Computed values

DFT (r2SCAN) gives ScMgAg2Au3 (C2) a mean Sc-site bond distance (CN = 20) of 3.407 angstrom.
DFT (r2SCAN) predicts that NaRhF6 (R-3) (remark: doubtful: the cells may be in different spin or electronic states, so their differences needn't come from the stated change) has a DOS near E_F (about ±0.2 eV) of 0.687 states/eV per atom.
DFT (PBEsol) predicts that ordered Sc2Cd0.5Zn0.5Cu (R-3m) (-1.5% biaxial strain in the (0001) plane) has a volume of 17.7 Å³/atom.
DFT (r2SCAN) gives Ti2Co3NiSi4 (C222) a mass density of 5.854 g cm⁻³, a nearest-neighbor distance averaged over all atoms of 2.316 angstrom, a lattice constant a of 5.098 angstrom, a unit cell dimension b of 9.686 angstrom, a cell length c of 5.096 angstrom and a mean Ti-site bond distance (CN = 16) of 2.905 angstrom.
BLYP gives ordered Ag4Al1.5Ga1.5 (Pm) (Pm order with 67% unlike pairs) (remark: doubtful: it includes the strain energy of another functional's geometry) a ΔE_f of 0.07 eV/atom.
PET-OMat-S (machine-learned potential) predicts that AgNiIn2 (P3m1) has a ΔE_f of 0.15 eV/atom.
DFT (PBEsol) predicts that ilmenite-type ZnSnO3 has a median optical transition energy of 7.972 eV.
DFT (r2SCAN) gives BeCdSe2 (I-42d) a ΔE_f of -0.82 eV/atom.
hybrid DFT (HSE06) gives TiNbN2 (P4/mmm) (-1.6% biaxial strain in the (001) plane) (remark: doubtful) an energy relative to the unstrained structure of 14.78 meV per atom.
DFT (r2SCAN) gives Ti6AgSe8 (R-3) a ΔE_f of -1.11 eV/atom.
DFT (r2SCAN) gives Co4AuSn5 (P4/mmm) (on the lattice of Co4AuGa5) a DOS near E_F (about ±0.2 eV) of 0.506 states/eV per atom, an electron spin polarization in an energy window around E_F of -43.24 % and a maximum local spin moment of 0.641 μB.
SevenNet-0 (machine-learned potential) predicts that Ru9Mo (P-6m2) has a ΔE_f of 0.04 eV/atom.